Compound & Symmetry & Functional & Result \\
\hline
trigonal Ag$_2$LaP$_2$Sr & P$\bar{3}$m1, #164 & DFT (PBEsol) & DOS near E$_F$ (about ±0.2 eV) 0.382 states/eV per atom; Voigt–Reuss–Hill shear modulus 42.00 GPa; VRH Young's modulus 106.5 GPa; C$_{11}$ 161.8 GPa; C$_{12}$ 61.03 GPa; C$_{13}$ 45.25 GPa \\
Mg2PbSnSe4 & P2/m & DFT (PBEsol) & hole effective mass (harmonic mean over directions) 0.225 m_e; Voigt–Reuss–Hill shear modulus 30.39 GPa; VRH Young's modulus 77.89 GPa; ν$_H$ 0.281; v$_L$ (polycrystal) 4.091 km/s \\